- GaP, Cd–O complex (Cd<sub>Ga</sub>–O<sub>P</sub>), charge state -2, Cs symmetry: PBEsol at r²SCAN's lattice mean distance from O to 2 Ga neighbours (for the defect's O, 64-site cell, one k-point) 1.908 Å